First-principles data

Formula; System; Method; Remark; Result
amorphous phase of In-Ga-Zn-O with 1:4:1 cation stoichiometry; "interstitial H (charge 0; as H on metal; nearest metals Zn at 2.0 Å, Ga at 2.1 Å, Ga at 2.6 Å, Ga at 2.9 Å and Ga at 3.2 Å)"; LAK on r2SCAN geometries; "not checked against measurements; a learned potential made the glass; this form is never the stable one in HSE06"; "square root of the second central moment of the full EPR spectrum due to In, Ga and H hyperfine interactions 20.8 mT; square root of the second central moment of the full EPR spectrum due to In, Ga and H hyperfine interactions without the nucleus contributing most 4.2 mT; spin-density participation ratio normalised to a cell of about 170 atoms 0.025"
the aqueous reaction HF + SiHBr(SiH3)2 → HBr + SiHF(SiH3)2; undissociated molecules at 1 mol/L in pure water, no explicit solvent; DLPNO-CCSD(T)/CBS//B3LYP-D4 plus ωB97M-V/SMD solvation; "checked against only a few measurements; the continuum hydrates HF too weakly"; reaction Gibbs energy ΔrG at 25 °C -9.2 kJ/mol
amorphous InGaZnO4 of low density (5.53 g/cm³); "In atom (neighbours O at 2.10, 2.13, 2.13, 2.14 and 2.18 Å; nearest metal Zn at 2.96 Å; 5.89 Å from the defect) at an O vacancy holding one H (charge 0; as H on metal; the missing O was bonded to 2 In and 1 Ga; nearest metals Ga at 1.7 Å, In at 2.6 Å, Ga at 2.9 Å, Zn at 3.2 Å and Ga at 3.5 Å)"; r²SCAN; "a learned potential made the glass; it may ionize in a larger cell; this form is never the stable one in HSE06"; "s contribution to the local spin moment in the PAW sphere 0.008 electrons; p-projected spin density integrated over the atomic PAW sphere 0.000 electrons; local d spin magnetization in the PAW sphere 0.000 electrons"
bimolecular gas-phase abstraction step SiH₃ + SiH₂I₂ → SiH₃I + SiH₂I; -; ωB97X-D3(BJ); -; "S(TS) − S(separated reactants) at 298 K and 1 bar on the doublet spin surface -149.5 J/(mol K); ZPE correction to the doublet barrier height measured from the isolated reactants 8.3 kJ/mol"
the reaction RuO2* → RuO* + O* on Ru/Si-terminated CsCl-type RuSi(110); -; optB88-vdW//rev-vdW-DF2; "this method puts whole depositions too far uphill; the surface itself rearranges"; ΔEr (each adsorbed species calculated separately) 1.04 eV
near-interfacial C_i defect in the SiO₂-on-4H-SiC(11-20) structure; 6.4 Å into the 4H-SiC from interface 1, bonded to 1 C + 2 Si at charge +2, bonded to 1 C + 3 Si at charge -2; HSE06; one site in one model; "net spin moment of the cell at charge +2 0.00 μB; shortest bond length of the C atom, to C, charge state +2 1.257 Å; IAO charge of the C atom, charge state +2 -0.30 e"
gas-phase dissociative electron attachment e⁻ + AlCl2(NMe3) → AlCl2⁻ + NMe3; -; r2SCAN-D4//ωB97X-D3(BJ); not checked against measurements; thermochemical threshold Eth(0 K) -0.67 eV
YAG (Y₃Al₅O₁₂); substitutional Sn impurity at the Y site (SnY); G0W0@r2SCAN + r2SCAN relaxation energies; "the host's gap may be too narrow; not converged with the cell's size; not checked against measurements"; transition level (+1/-1) above Ev 4.30 eV
amorphous phase of In-Ga-Zn-O with 3:1:2 cation stoichiometry; "O atom (bonded to 2 In and 1 Zn; 2.10 Å from the defect) at interstitial H (charge +1; as a hydroxyl; nearest metals Zn at 2.2 Å, Ga at 2.5 Å, In at 2.6 Å, In at 2.9 Å and In at 2.9 Å)"; r²SCAN; "not checked against measurements; a learned potential made the glass; without the cell's charged background, about 0.2 eV higher per unit of positive charge; with the core hole its sign may differ"; "initial-state ΔBE(O 1s) vs. the O mean in the defect-free film -0.19 eV; initial-state oxygen 1s core-electron binding energy minus that of the same atom without the defect 0.24 eV"
amorphous gallium zinc oxide with an atomic Ga:Zn ratio of 1:1; "O atom (neighbours Ga at 1.83 Å (which has 4 O), Ga at 1.94 Å (4 O), Zn at 2.05 Å (4 O); 2.64 Å from the defect) at an O vacancy (charge +1; the missing O was bonded to 2 Ga and 1 Zn; nearest metals Ga at 1.6 Å, Ga at 1.8 Å, Zn at 2.5 Å, Ga at 3.0 Å and Zn at 3.3 Å)"; LAK on r2SCAN geometries; "a learned potential made the glass; this form is never the stable one in HSE06"; "s contribution to the local spin moment in the PAW sphere 0.010 electrons; p-projected spin density integrated over the atomic PAW sphere 0.115 electrons"
P-for-Sc substitution at the Σ11 (113) symmetric [1-10] tilt GB in Al₃Sc (L1_2); area per solute atom of 1.11 nm²; PBEsol; not checked against measurements; Δ(2γ_int) per solute atom in the Rice-Wang model, solute at its most stable site on either fracture surface (negative = embrittling) -0.75 eV
CH₃CHCHCH₂/Ru(10-15); -; RPBE//rev-vdW-DF2; the same calculation in rev-vdW-DF2 missed its lab check; energy of formation from CH₄(g) and H₂(g) 2.95 eV